Relaxed structures from a DFT study of interstitial Ta in Ge4SeS3 (P-1)

They can include metastable forms and reference structures, such as a clean host or a free molecule. Learned potentials proposed many of the starting structures, and made any amorphous part.

A periodic cell (Ge32S24Se8Ta, atomic moments summing to 0.6 μB), relaxed in r2SCAN+rVV10 with forces of up to 0.15 eV/Å left:
65
Lattice="2.3529 -11.3034 -0.0003 -11.5463 -0.0593 -0.0006 -3.515 2.8268 -10.6645" pbc="T T T"
Ge -8.482 -1.978 -10.359
Ge -5.665 1.634 -10.427
Ge -2.325 -1.68 -9.466
Ge -1.079 -7.357 -9.375
Ge -4.62 -4.62 -9.414
Ge -6.721 -7.685 -9.328
Ge -10.308 -4.684 -9.33
S -3.474 -7.677 -9.162
Ta -6.552 -0.542 -9.239
Ge -11.416 0.878 -9.225
S -9.147 -8.003 -9.065
S -12.685 -5.038 -9.053
S -6.944 -5.027 -9.141
S -10.466 -2.292 -9.113
S -13.941 0.635 -9.102
S -4.701 -2.143 -9.014
S -8.485 0.965 -8.931
S -5.383 0.566 -7.187
Se -7.569 -1.981 -7.124
S -9.734 -5.064 -6.997
S -3.998 -5.025 -7.019
Se -0.609 -7.789 -6.902
Se -1.791 -2.14 -6.937
Se -6.434 -7.662 -6.791
Ge -7.359 -4.581 -6.834
S -11.15 0.6 -6.838
Ge -2.979 0.961 -6.797
Ge -9.595 -7.482 -6.712
Ge -3.896 -7.424 -6.699
Ge -1.646 -4.65 -6.696
Ge -10.83 -1.795 -6.661
Ge -8.74 1.045 -6.583
Ge -5.216 -1.666 -6.402
Ge -4.067 -9.622 -4.016
Ge -8.759 -1.219 -3.97
Ge -9.807 -9.591 -3.932
Ge -7.634 -6.884 -3.881
Ge -1.939 -6.73 -3.897
Ge -11.108 -3.897 -3.911
Se -6.181 -0.89 -3.868
Ge -5.325 -3.931 -3.779
Ge -3.005 -1.092 -3.835
S -1.693 -9.125 -3.685
Se -10.993 -6.407 -3.674
S -8.722 -3.635 -3.674
S -7.431 -9.279 -3.58
Se -5.155 -6.422 -3.566
Se -12.062 -0.794 -3.579
S -2.952 -3.486 -3.36
S -4.344 -9.645 -1.644
S 1.204 -9.156 -1.577
S -8.754 -0.932 -1.607
S -8.073 -6.429 -1.54
S -2.354 -6.301 -1.457
S -5.943 -3.505 -1.477
S -0.029 -3.458 -1.482
S -3.571 -0.515 -1.544
Ge -6.72 -9.854 -1.254
Ge -1.203 -9.397 -1.32
Ge -8.309 -4.016 -1.284
Ge -6.265 -0.791 -1.251
Ge -10.425 -6.828 -1.186
Ge -2.271 -3.994 -1.15
Ge -4.741 -6.972 -1.04
Ge -11.48 -1.011 -1.042

A periodic cell (Ge32S24Se8Ta, atomic moments summing to 0.6 μB), relaxed in r2SCAN+rVV10 with forces of up to 0.23 eV/Å left:
65
Lattice="2.3529 -11.3034 -0.0003 -11.5463 -0.0593 -0.0006 -3.515 2.8268 -10.6645" pbc="T T T"
Ge -10.342 -5.888 -9.771
Ge -6.947 -1.663 -9.47
Ge -2.291 -1.686 -9.458
Ge -12.571 -7.186 -9.443
Ge -6.02 0.829 -9.381
Ge -11.553 0.997 -9.386
Ge -6.429 -7.757 -9.289
Ge -4.1 -4.999 -9.249
Ta -8.743 -3.772 -9.175
S -10.463 -2.181 -9.166
S -3.745 -7.679 -9.101
S -1.552 -4.811 -9.133
S -13.966 0.677 -9.14
S -8.39 0.948 -9.117
S -9.06 -7.856 -9.04
S -4.605 -2.416 -9.012
S -6.751 -5.139 -8.857
S -5.27 0.577 -7.051
Se -0.616 -7.656 -6.981
S -9.604 -4.971 -7.043
Se -7.571 -2.235 -7.024
Se -1.835 -2.042 -6.96
S -11.093 0.675 -7.023
Ge -10.837 -1.748 -6.861
Ge -3.818 -7.488 -6.752
S -3.993 -5.05 -6.816
Ge -1.617 -4.582 -6.756
Ge -8.69 0.951 -6.761
Ge -2.902 1.093 -6.797
Se -6.396 -7.797 -6.733
Ge -9.59 -7.416 -6.715
Ge -5.007 -1.817 -6.689
Ge -7.234 -4.789 -6.553
Ge -4.018 -9.508 -4.148
Ge -1.923 -6.744 -4.054
Ge -9.934 -9.493 -3.993
Ge -11.118 -3.793 -3.979
Ge -8.892 -1.087 -3.975
Ge -3.113 -1.035 -4
Ge -7.709 -6.681 -3.863
Ge -5.393 -3.818 -3.895
Se -10.986 -6.318 -3.774
Se -6.369 -0.727 -3.773
S -7.517 -9.115 -3.659
S -1.666 -9.139 -3.745
S -2.982 -3.466 -3.736
Se -12.153 -0.698 -3.749
S -8.751 -3.462 -3.601
Se -5.23 -6.321 -3.476
S -4.452 -9.197 -1.735
S 1.166 -9.077 -1.642
S -2.31 -6.343 -1.64
S -0.097 -3.418 -1.592
S -9.272 -0.617 -1.575
S -3.477 -0.647 -1.627
Ge -6.766 -9.595 -1.517
S -8.152 -6.313 -1.538
Ge -2.45 -3.896 -1.456
S -5.802 -3.463 -1.545
Ge -1.217 -9.515 -1.34
Ge 1.026 -6.655 -1.264
Ge -5.855 -1.048 -1.258
Ge -8.184 -3.896 -1.211
Ge -0.197 -0.956 -1.199
Ge -4.559 -6.88 -1.097

A periodic cell (Ge32S24Se8Ta, atomic moments summing to 1.9 μB), relaxed in r2SCAN+rVV10 with forces of up to 0.11 eV/Å left:
65
Lattice="2.3529 -11.3034 -0.0003 -11.5463 -0.0593 -0.0006 -3.515 2.8268 -10.6645" pbc="T T T"
Ge -8.532 -1.856 -10.38
Ge -5.683 1.57 -10.449
Ge -1.073 -7.396 -9.375
Ge -10.283 -4.727 -9.371
Ge -4.548 -4.649 -9.373
Ge -2.293 -1.719 -9.417
Ge -6.735 -7.637 -9.313
Ta -6.522 -0.598 -9.271
S -3.47 -7.722 -9.185
S -10.467 -2.327 -9.157
Ge -11.419 0.871 -9.22
S -9.156 -8.004 -9.05
S -12.658 -5.068 -9.07
S -6.891 -5.039 -9.113
S -13.921 0.607 -9.075
S -4.622 -2.223 -8.902
S -8.466 0.91 -8.928
S -5.33 0.512 -7.184
Se -7.532 -2.027 -7.103
S -9.731 -5.071 -7.029
S -3.947 -5.089 -6.995
Se -0.604 -7.815 -6.898
Se -1.734 -2.182 -6.913
Se -6.406 -7.697 -6.781
Ge -7.352 -4.589 -6.813
S -11.114 0.575 -6.842
Ge -2.963 0.925 -6.774
Ge -9.593 -7.481 -6.708
Ge -3.86 -7.502 -6.742
Ge -1.593 -4.696 -6.701
Ge -10.781 -1.813 -6.671
Ge -8.691 1.016 -6.605
Ge -5.148 -1.723 -6.394
Ge -4.118 -9.526 -4
Ge -1.896 -6.743 -3.969
Ge -8.796 -1.161 -3.954
Ge -9.85 -9.595 -3.95
Ge -7.673 -6.881 -3.875
Ge -11.116 -3.882 -3.925
Ge -5.337 -3.88 -3.777
Ge -3.052 -1.089 -3.842
Se -6.241 -0.771 -3.829
S -1.731 -9.13 -3.68
Se -10.966 -6.399 -3.687
S -8.737 -3.594 -3.685
S -7.475 -9.279 -3.565
Se -5.173 -6.387 -3.576
Se -12.104 -0.796 -3.595
S -2.985 -3.481 -3.324
S -4.475 -9.387 -1.587
S 1.179 -9.166 -1.587
S -8.743 -0.889 -1.575
S -3.59 -0.505 -1.562
S -8.085 -6.403 -1.54
S -2.295 -6.335 -1.52
S -0.03 -3.455 -1.505
S -6.029 -3.407 -1.479
Ge -1.224 -9.402 -1.31
Ge -8.394 -3.979 -1.299
Ge -6.853 -9.844 -1.223
Ge -10.433 -6.836 -1.188
Ge -6.275 -0.758 -1.242
Ge -4.639 -6.864 -1.146
Ge -2.265 -4.016 -1.11
Ge -11.535 -1.006 -1.079

A periodic cell (Ge32S24Se8Ta, charge +5), relaxed in r2SCAN+rVV10 with forces of up to 0.15 eV/Å left:
65
Lattice="2.3529 -11.3034 -0.0003 -11.5463 -0.0593 -0.0006 -3.515 2.8268 -10.6645" pbc="T T T"
Ge -6.698 -6.916 -10.271
Ge -11.979 0.764 -10.33
Ge -1.115 -7.364 -9.355
Ge -2.243 -1.912 -9.35
Ge -10.335 -4.635 -9.282
Ge -4.388 -4.616 -9.267
Ge -8.019 -1.9 -9.334
Ge -5.573 1.059 -9.313
S -6.81 -4.93 -9.158
S -13.947 0.457 -9.231
S -9.372 -7.771 -9.052
S -10.397 -2.198 -9.065
Ta -9.953 2.083 -9.081
S -3.475 -7.855 -9.047
S -12.71 -5.023 -8.989
S -4.589 -2.242 -9.024
S -7.985 0.569 -8.882
S -10.816 0.759 -7.113
Se -6.437 -7.92 -7.044
S -5.02 0.594 -6.969
Se -0.681 -7.786 -6.872
S -4.007 -5.051 -6.916
S -9.795 -4.939 -6.924
Se -1.721 -2.101 -6.861
Se -7.454 -2.228 -6.847
Ge -3.895 -7.469 -6.708
Ge -7.393 -4.77 -6.664
Ge -4.922 -1.815 -6.672
Ge -10.748 -1.736 -6.74
Ge -2.65 1.018 -6.725
Ge -1.616 -4.652 -6.603
Ge -9.797 -7.291 -6.439
Ge -8.57 1.002 -6.42
Ge -11.11 -3.874 -3.977
Ge -5.242 -3.933 -4.041
Ge -3.04 -1.162 -4.026
Ge -1.953 -6.731 -3.934
Ge -8.793 -1.175 -3.874
Ge -9.946 -9.538 -3.842
Ge -4.131 -9.546 -3.816
Ge -7.705 -6.8 -3.832
Se -10.966 -6.406 -3.755
Se -5.187 -6.457 -3.663
Se -12.11 -0.74 -3.666
S -8.68 -3.548 -3.577
S -2.905 -3.54 -3.646
S -1.779 -9.183 -3.549
S -7.587 -9.174 -3.391
Se -6.324 -0.756 -3.428
S -2.273 -6.333 -1.563
S -0.013 -3.533 -1.605
S -5.739 -3.59 -1.524
S -9.348 -0.735 -1.461
S -3.451 -0.722 -1.51
S -4.632 -9.102 -1.412
S 1.036 -9.12 -1.443
S -8.135 -6.286 -1.43
Ge -8.069 -3.976 -1.375
Ge -1.218 -9.662 -1.341
Ge -2.375 -3.927 -1.264
Ge -4.647 -6.607 -1.17
Ge 0.945 -6.629 -1.2
Ge -0.224 -1.159 -1.177
Ge -5.684 -1.278 -1.105
Ge -7.062 -9.572 -1.005

A periodic cell (Ge32S24Se8Ta, charge +2, atomic moments summing to 0.6 μB), relaxed in r2SCAN+rVV10:
65
Lattice="2.3529 -11.3034 -0.0003 -11.5463 -0.0593 -0.0006 -3.515 2.8268 -10.6645" pbc="T T T"
Ge -6.793 -7.538 -9.755
Ge -10.551 -4.48 -9.553
Ge -1.186 -7.383 -9.456
Ge -2.284 -1.749 -9.455
Ge -4.333 -4.633 -9.373
Ge -8.086 -1.821 -9.416
Ge -11.496 0.834 -9.412
Ge -5.691 0.997 -9.388
S -9.189 -7.964 -9.217
S -6.778 -5.091 -9.198
S -3.581 -7.874 -9.113
S -12.797 -5.007 -9.091
S -10.475 -2.177 -9.105
S -4.626 -2.235 -9.089
S -8.088 0.548 -9.12
S -13.881 0.6 -9.076
S -9.844 -5.03 -7.334
Se -6.399 -7.848 -7.047
Se -0.638 -7.765 -6.995
S -4.044 -5.056 -6.992
Se -7.547 -2.184 -6.971
S -10.969 0.629 -7.037
S -5.172 0.596 -7.027
Se -1.793 -2.13 -6.937
Ge -9.707 -7.394 -6.824
Ge -7.502 -4.67 -6.832
Ge -3.885 -7.478 -6.736
Ge -10.855 -1.764 -6.658
Ge -5.003 -1.812 -6.722
Ge -8.583 0.944 -6.732
Ge -2.8 0.989 -6.699
Ge -1.684 -4.653 -6.647
Ge -7.49 -6.934 -4.478
Ge -1.921 -6.814 -4.028
Ge -11.165 -3.813 -3.969
Ge -3.095 -1.121 -3.999
Ge -9.751 -9.472 -3.893
Ge -3.963 -9.522 -3.919
Ge -5.38 -3.961 -3.897
Ge -8.885 -0.97 -3.903
Se -11.006 -6.35 -3.787
Se -6.334 -0.775 -3.767
Se -12.103 -0.725 -3.758
S -1.558 -9.195 -3.743
S -2.99 -3.55 -3.677
S -8.799 -3.401 -3.682
S -7.357 -9.088 -3.462
Se -5.215 -6.512 -3.54
S -8.199 -6.255 -1.913
S 1.265 -9.127 -1.577
S -5.83 -3.546 -1.57
S -0.098 -3.474 -1.597
S -3.447 -0.696 -1.629
S -4.235 -9.287 -1.525
S -2.19 -6.28 -1.529
Ge -1.135 -9.556 -1.38
Ta -6.389 -7.831 -1.427
S -9.299 -0.803 -1.446
Ge -10.476 -6.771 -1.306
Ge -8.227 -3.868 -1.346
Ge -2.475 -3.855 -1.322
Ge -5.825 -1.118 -1.309
Ge -0.172 -1.093 -1.262
Ge -4.126 -6.956 -0.532
Ge -7.008 -10.06 -0.362

A periodic cell (Ge32S24Se8Ta, charge +1), relaxed in r2SCAN+rVV10 with forces of up to 0.11 eV/Å left:
65
Lattice="2.3529 -11.3034 -0.0003 -11.5463 -0.0593 -0.0006 -3.515 2.8268 -10.6645" pbc="T T T"
Ta -2.533 -6.263 -10.461
Ge -6.983 -7.276 -10.227
Ge -2.455 -1.667 -10.018
Ge -11.916 1.401 -9.869
Ge -10.386 -4.449 -9.48
Ge -8.078 -1.749 -9.372
Ge -5.853 1.035 -9.361
Ge -12.185 -7.812 -9.154
S -9.835 -7.582 -9.223
S -6.774 -5.042 -9.195
Ge -4.473 -4.707 -9.194
S -4.616 -2.372 -9.206
S -14.22 1.112 -9.17
S -3.769 -7.854 -8.977
S -12.752 -4.827 -8.96
S -10.435 -2.09 -9.026
S -8.192 0.643 -8.996
S -9.749 -5.009 -7.024
Se -1.817 -1.987 -6.973
S -5.198 0.577 -7.003
S -4.068 -4.98 -6.88
Se -7.468 -2.232 -6.929
S -10.968 0.619 -6.906
Se -6.532 -7.794 -6.818
Ge -9.713 -7.366 -6.78
Ge -7.379 -4.755 -6.777
Ge -4.943 -1.825 -6.78
Se -0.754 -7.647 -6.703
Ge -2.866 1.051 -6.726
Ge -10.871 -1.792 -6.641
Ge -8.604 0.993 -6.59
Ge -4.036 -7.401 -6.522
Ge -1.709 -4.446 -6.507
Ge -9.522 -9.853 -4.712
Ge -7.466 -7.031 -4.373
Ge -5.318 -3.909 -3.962
Ge -3.014 -1.141 -4.041
Ge -3.988 -9.553 -3.879
Ge -11.05 -4.057 -3.871
Ge -8.827 -1.239 -3.944
S -7.264 -9.38 -3.809
Se -12.033 -0.972 -3.822
Se -6.317 -0.787 -3.752
Ge -1.819 -6.806 -3.726
Se -5.093 -6.425 -3.697
S -8.686 -3.621 -3.639
S -2.94 -3.529 -3.649
Se -10.882 -6.518 -3.357
S -1.676 -9.204 -3.299
S -9.898 -9.562 -1.887
S -5.749 -3.592 -1.576
S -3.444 -0.775 -1.559
S -4.63 -9.163 -1.534
S -8.036 -6.365 -1.464
S -2.345 -6.309 -1.454
S -0.057 -3.513 -1.507
S -9.336 -0.667 -1.515
Ge -7.163 -9.465 -1.402
Ge -8.131 -4.018 -1.301
Ge -5.784 -1.207 -1.312
Ge -0.237 -1.011 -1.287
Ge -4.71 -6.724 -1.154
Ge -2.462 -3.895 -1.241
Ge -1.361 -9.767 -0.995
Ge -10.299 -6.66 -0.872

A periodic cell (Ge32S24Se8Ta, charge +1, atomic moments summing to 1.3 μB), relaxed in r2SCAN+rVV10 with forces of up to 0.10 eV/Å left:
65
Lattice="2.3529 -11.3034 -0.0003 -11.5463 -0.0593 -0.0006 -3.515 2.8268 -10.6645" pbc="T T T"
Ta -2.568 -6.274 -10.365
Ge -6.962 -7.255 -10.303
Ge -2.522 -1.72 -10.003
Ge -11.851 1.444 -9.879
Ge -10.414 -4.386 -9.593
Ge -8.054 -1.756 -9.365
Ge -5.809 1 -9.325
Ge -12.154 -7.817 -9.166
S -9.82 -7.554 -9.206
S -6.772 -5.038 -9.177
Ge -4.488 -4.706 -9.161
S -4.662 -2.354 -9.173
S -14.123 1.005 -9.172
S -3.809 -7.904 -8.978
S -10.42 -2.037 -9.043
S -8.15 0.626 -8.99
S -12.716 -4.971 -8.913
Se -1.812 -2.011 -7.096
S -9.755 -5.001 -7.022
S -5.16 0.555 -6.981
Se -6.491 -7.811 -6.875
S -4.049 -4.99 -6.861
Se -7.483 -2.234 -6.9
S -10.958 0.62 -6.928
Ge -9.714 -7.347 -6.773
Ge -7.41 -4.749 -6.759
Se -0.731 -7.709 -6.708
Ge -10.873 -1.796 -6.673
Ge -4.959 -1.838 -6.727
Ge -2.807 0.992 -6.738
Ge -8.585 0.967 -6.59
Ge -3.985 -7.432 -6.533
Ge -1.691 -4.453 -6.523
Ge -9.536 -9.856 -4.748
Ge -7.406 -7.045 -4.57
Ge -3.04 -1.14 -4.009
S -7.281 -9.374 -3.892
Ge -5.336 -3.915 -3.944
Ge -8.867 -1.19 -3.887
Ge -3.999 -9.516 -3.845
Ge -11.045 -4.059 -3.807
Se -12.053 -0.991 -3.837
Se -6.348 -0.754 -3.753
Ge -1.802 -6.797 -3.717
Se -5.072 -6.423 -3.705
S -8.699 -3.579 -3.554
S -2.962 -3.524 -3.622
Se -10.836 -6.543 -3.366
S -1.658 -9.194 -3.333
S -9.849 -9.606 -1.861
S -5.775 -3.562 -1.551
S -3.432 -0.747 -1.57
Ge -7.458 -9.381 -1.479
S -4.654 -9.164 -1.542
S -0.085 -3.521 -1.458
S -9.397 -0.587 -1.492
S -8.023 -6.298 -1.351
S -2.326 -6.32 -1.446
Ge -5.774 -1.168 -1.329
Ge -0.271 -0.965 -1.294
Ge -4.698 -6.779 -1.174
Ge -8.138 -3.927 -1.218
Ge -2.489 -3.91 -1.217
Ge -1.345 -9.708 -1.037
Ge -10.253 -6.728 -0.933

A periodic cell (Ge72S54Se18Ta, charge +1), relaxed in r2SCAN+rVV10:
145
Lattice="6.8548 8.5378 -10.6638 6.9353 8.5062 10.6651 10.3842 -8.4173 -10.6642" pbc="T T T"
S 15.508 -2.012 -17.643
Se 17.677 0.844 -17.597
Ge 14.49 1.169 -17.401
Ge 16.527 1.789 -14.706
Ge 13.11 4.677 -14.688
Ge 14.318 -1.034 -14.615
Ge 18.849 4.785 -14.635
Se 13.242 2.134 -14.408
S 15.476 5.09 -14.379
S 16.656 -0.615 -14.322
S 21.232 5.146 -14.326
S 16.083 2.29 -12.29
S 12.632 4.969 -12.331
S 18.37 5.094 -12.292
S 11.463 -3.383 -12.191
S 13.746 -0.524 -12.211
S 10.309 2.218 -12.223
Ge 10.266 4.634 -11.959
Ge 15.974 4.71 -12.016
Ge 12.524 7.429 -12.04
Ge 18.263 7.516 -11.961
Ge 11.306 -0.974 -11.913
Ge 13.731 1.938 -11.94
Ge 10.311 -7.162 -10.211
Ge 14.882 -1.519 -10.221
Ge 9.331 -1.68 -9.414
Ge 17.261 1.321 -9.355
Ge 14.047 3.656 -9.362
Ge 8.127 3.994 -9.41
Ge 10.38 6.759 -9.387
Ge 16.096 6.952 -9.362
Ge 21.837 6.986 -9.351
S 12.742 -2.25 -9.263
Ge 11.634 1.058 -9.34
Ge 19.676 4.058 -9.338
Ge 13.411 9.129 -9.281
Ge 18.867 9.617 -9.328
S 10.582 -4.916 -9.24
Ge 12.894 -4.579 -9.239
S 11.636 3.433 -9.099
S 17.318 3.708 -9.055
S 15.823 9.366 -9.111
S 21.379 9.369 -9.121
S 9.244 0.717 -9.048
S 14.855 1.255 -9.049
S 8.022 6.379 -9.036
S 19.524 6.44 -9.016
S 13.702 6.702 -9.034
S 10.211 9.206 -9.021
S 7.65 -4.957 -7.003
Se 9.906 -2.15 -6.98
Se 15.519 -1.869 -7.028
S 6.406 0.695 -6.951
S 12.185 0.652 -6.999
S 17.879 0.836 -6.997
S 10.93 6.362 -7.014
S 16.661 6.508 -6.995
Se 8.661 3.569 -6.943
Se 13.074 9.406 -6.861
Ge 10.032 -4.694 -6.793
Ge 12.45 -1.749 -6.826
Se 20.168 3.659 -6.846
Se 14.322 3.823 -6.83
Se 18.835 9.327 -6.794
Ge 6.56 -1.758 -6.72
Ge 8.816 1.059 -6.682
Ge 14.516 1.216 -6.678
Ge 5.351 4.018 -6.733
Ge 11.167 3.961 -6.738
Ge 16.847 4.126 -6.682
Ge 15.639 9.749 -6.68
Ge 7.491 6.805 -6.639
Ge 13.261 6.834 -6.618
Ge 19.017 6.805 -6.639
Ge 9.742 9.647 -6.598
Ge 5.373 1.627 -4.509
Ge 8.479 -1.046 -3.984
Ge 14.265 -0.996 -4.014
Ge 10.885 1.888 -4.027
Ge 7.311 4.594 -3.97
Ge 9.647 7.555 -3.972
Ge 15.433 7.565 -3.962
Ge 14.244 13.233 -3.976
Se 5.276 -0.861 -3.896
Ge 16.699 1.91 -3.904
Ge 13.073 4.673 -3.93
Ge 17.65 10.325 -3.923
Ge 11.844 10.361 -3.896
Se 10.987 -0.649 -3.791
S 7.65 2.163 -3.845
Ge 18.873 4.645 -3.828
Se 9.797 5.042 -3.711
Se 15.576 5.05 -3.684
S 12.008 7.947 -3.663
Se 8.627 10.663 -3.721
Se 14.366 10.714 -3.731
S 13.265 2.266 -3.647
S 17.795 7.923 -3.618
S 16.598 13.593 -3.645
Se 4.046 4.904 -3.439
S 19.003 2.264 -3.35
S 5.064 1.732 -1.935
S 10.413 2.19 -1.686
S 8.054 -0.625 -1.614
S 13.79 -0.579 -1.616
S 12.665 5.089 -1.569
S 9.188 7.876 -1.594
S 14.925 7.898 -1.605
S 13.743 13.515 -1.596
S 2.319 -0.701 -1.523
S 16.02 2.266 -1.525
S 6.943 4.99 -1.539
S 11.445 10.751 -1.529
Ge 7.988 1.815 -1.449
Ge 13.606 1.808 -1.308
Ge 6.846 7.405 -1.317
Ge 12.535 7.505 -1.307
Ge 11.341 13.175 -1.291
Ge 13.746 15.895 -1.272
Ge 10.315 4.576 -1.237
Ge 16.03 4.754 -1.177
Ge 9.068 10.296 -1.221
Ge 14.87 10.315 -1.244
Ge 2.019 1.646 -1.034
Ge 4.611 4.739 -0.986
Ta 4.414 2.264 0.125
Ge 10.459 6.83 1.22
Ge 8.232 4.029 1.252
Ge 14.056 3.995 1.323
Ge 12.764 9.667 1.332
S 11.729 3.495 1.585
S 8.105 6.427 1.566
S 13.907 6.411 1.583
S 10.393 9.255 1.614
S 12.679 12.073 1.592
S 5.805 3.615 1.651
S 8.728 3.601 3.634
S 2.903 3.541 3.729
Se 10.986 6.393 3.685
Ge 11.107 3.884 3.941
Ge 7.594 6.842 3.952
Ge 9.858 9.55 3.956
Ge 5.255 4.099 4.052
Ge 9.641 7.453 6.721
Se 6.396 7.816 6.929

A periodic cell (Ge32S24Se8Ta, atomic moments summing to 0.6 μB), relaxed in r2SCAN+rVV10 with forces of up to 0.21 eV/Å left:
65
Lattice="2.3529 -11.3034 -0.0003 -11.5463 -0.0593 -0.0006 -3.515 2.8268 -10.6645" pbc="T T T"
Ge -10.467 -4.629 -10.124
Ge -8.13 -1.605 -10.131
Ge -1.204 -7.2 -9.507
Ge -2.272 -1.72 -9.391
Ge -5.902 1.092 -9.396
Ge -6.774 -7.775 -9.297
S -10.516 -2.173 -9.32
Ge -11.534 0.993 -9.321
Ge -4.224 -4.661 -9.207
S -9.154 -7.945 -9.114
S -3.497 -7.828 -9.063
S -1.739 -4.851 -9.136
S -4.573 -2.278 -9.116
S -13.937 0.646 -9.129
S -8.317 1.082 -9.103
S -7.052 -5.04 -8.777
Se -7.663 -2.099 -7.071
S -5.258 0.602 -7.062
Se -0.598 -7.699 -7.033
S -9.945 -4.947 -7.047
S -11.002 0.587 -6.996
S -4.164 -5.015 -6.874
Se -1.786 -2.089 -6.919
Ge -10.789 -1.824 -6.904
Se -6.399 -7.715 -6.809
Ge -2.875 1.056 -6.795
Ge -3.89 -7.427 -6.675
Ge -9.65 -7.263 -6.726
Ge -1.716 -4.624 -6.726
Ge -5.196 -1.829 -6.742
Ge -8.614 0.993 -6.721
Ge -7.863 -4.395 -6.01
Ge -3.969 -9.69 -4.142
Ge -9.825 -9.561 -4.065
Ge -1.729 -6.853 -4.096
Ge -11.12 -3.906 -4.1
Ge -8.842 -1.159 -4.149
Ge -3.069 -1.188 -4.046
S -1.572 -9.282 -3.908
Se -10.768 -6.429 -3.852
Ge -7.489 -6.786 -3.792
Ge -5.302 -4.055 -3.783
S -8.791 -3.517 -3.759
Se -6.299 -0.944 -3.844
Se -12.111 -0.788 -3.782
S -7.46 -9.189 -3.658
S -2.947 -3.597 -3.639
Se -5.026 -6.512 -3.219
S -4.276 -9.637 -1.702
S 1.163 -9.142 -1.663
S -0.028 -3.499 -1.655
S -9.24 -0.741 -1.679
Ge -1.098 -9.664 -1.623
S -1.806 -6.553 -1.649
S -3.501 -0.679 -1.644
Ge -6.747 -9.677 -1.371
S -8.1 -6.457 -1.447
S -5.741 -3.488 -1.437
Ge 0.952 -6.676 -1.326
Ge -2.33 -4.159 -1.343
Ge -11.626 -1.143 -1.289
Ge -5.959 -0.927 -1.314
Ge -4.845 -6.665 -0.665
Ge -8.041 -4.051 -0.709
Ta -2.855 -8.271 -0.239

A periodic cell (Ge32S24Se8Ta, charge +1), relaxed in r2SCAN+rVV10 with forces of up to 0.18 eV/Å left:
65
Lattice="2.3529 -11.3034 -0.0003 -11.5463 -0.0593 -0.0006 -3.515 2.8268 -10.6645" pbc="T T T"
Ge -1.435 -7.474 -10.304
Ge -10.26 -4.228 -10.346
Ge -6.824 -7.479 -9.412
Ge -7.959 -1.782 -9.443
Ge -11.42 0.971 -9.387
Ge -5.635 0.982 -9.366
Ta -10.92 -6.457 -9.286
Ge -4.623 -4.581 -9.288
S -10.37 -2.138 -9.27
Ge -2.303 -1.656 -9.337
S -3.451 -7.897 -9.201
S -7.006 -5.053 -9.125
S -12.908 -4.81 -9.101
S -8.011 0.605 -9.097
S -13.85 0.701 -9.144
S -4.691 -2.142 -9.039
S -9.081 -7.986 -8.787
Se -0.554 -7.607 -7.175
S -9.947 -5.134 -7.24
S -4.149 -4.973 -6.967
S -10.86 0.482 -7.04
S -5.132 0.699 -7.001
Se -6.261 -7.868 -6.943
Se -7.579 -2.209 -6.943
Se -1.821 -1.976 -6.892
Ge -7.573 -4.782 -6.808
Ge -1.773 -4.522 -6.768
Ge -10.775 -1.943 -6.823
Ge -2.73 1.141 -6.804
Ge -3.772 -7.381 -6.742
Ge -5.042 -1.727 -6.674
Ge -8.503 0.902 -6.729
Ge -9.905 -7.211 -6.045
Ge -4.048 -9.537 -4.05
Ge -1.861 -6.738 -3.996
Ge -11.064 -3.932 -3.994
Ge -5.321 -3.871 -3.997
Ge -8.824 -1.226 -4.049
Ge -3.11 -1.064 -3.965
Ge -9.814 -9.548 -3.801
Ge -7.629 -6.875 -3.817
Se -6.329 -0.764 -3.762
S -1.686 -9.149 -3.688
Se -10.92 -6.426 -3.67
Se -5.138 -6.434 -3.74
S -8.669 -3.621 -3.682
S -2.943 -3.477 -3.674
Se -12.108 -0.74 -3.749
S -7.454 -9.242 -3.374
S -4.498 -9.265 -1.626
S -2.223 -6.332 -1.612
S -5.777 -3.555 -1.625
S 0.002 -3.532 -1.598
S -9.186 -0.788 -1.618
S -3.475 -0.664 -1.597
S 1.09 -9.13 -1.413
S -8.108 -6.311 -1.426
Ge -1.36 -9.567 -1.276
Ge -4.58 -6.838 -1.306
Ge -2.405 -3.899 -1.318
Ge -8.174 -3.813 -1.286
Ge -11.566 -1.195 -1.32
Ge -5.828 -1.142 -1.243
Ge -6.78 -9.77 -1.117
Ge 1.135 -6.744 -0.41
